[r2SCAN] tetragonal Pb₇Ca₂F₁₈ [P4₂/mnm]: ε(0) = 21.7
[HSE06] rhombohedral sodium azide [R3̄m]: ε(0) = 5.2; vs expt.: static permittivity 6.4